Simulation summary

ωB97M-V//ωB97X-D3(BJ) gives the exchange reaction PtF<sub>6</sub>(g) + AlH(CH<sub>3</sub>)<sub>2</sub>(g) → PtHF<sub>5</sub>(g) + Al(CH<sub>3</sub>)<sub>2</sub>F(g) (remark: not checked against measurements; a species has a lower, rearranged form; strong spin-orbit coupling is left out) a reaction enthalpy at 298 K of -306.3 kJ/mol, a Gibbs energy of reaction at 100 °C and 1 bar of -322.4 kJ/mol, a Gibbs energy of reaction at 200 °C and 1 bar of -326.5 kJ/mol, a Gibbs energy of reaction at 300 °C and 1 bar of -330.6 kJ/mol and a Gibbs energy of reaction at 400 °C and 1 bar of -334.6 kJ/mol.
PBEsol ΔSCF on r2SCAN+rVV10 geometries gives a Ru atom (in C7H5O2Ru; bonded to 7 C, and to O of the surface) of the adsorbed product of the step O-H* + RuCpEt(CO)2 → O-Ru(C5H5)(CO)2* + C2H6 on α-cristobalite SiO2(101) with 4.9 single silanols per nm² (coverage 0.61 per nm²) (remark: its lab check passed, but had no case like this; its calibration, in a metal, may not carry over; the product may have lower forms; less sure for a transition metal in a compound) a core-level Ru 3d5/2 binding energy (from the vacuum level of the adsorbate-free surface, calibrated to one measured line) of 288.18 eV.
optB88-vdW//rev-vdW-DF2 gives Al(C2H5)2I adsorbed on Al/Sc-terminated Al3Sc(111) (remark: the same calculation in rev-vdW-DF2 missed its lab check on binding energies; an adsorbate has partly split; some starts fell apart, so it may be short-lived) a harmonic free energy of adsorption at 10 Pa (200 °C) of -0.64 eV, a harmonic free energy of adsorption at 10 Pa (300 °C) of -0.36 eV and a harmonic free energy of adsorption at 10 Pa (400 °C) of -0.08 eV.
LDA on r2SCAN+rVV10 geometries predicts that an isolated TiO<sub>2</sub>(101) slab of 4 cation layers cleaved from bulk anatase (I41/amd) (bare) (remark: not checked against measurements) has a surface energy (mean of both faces) of 0.78 J/m² and a magnitude of the difference between its faces' vacuum levels of 0.00 eV.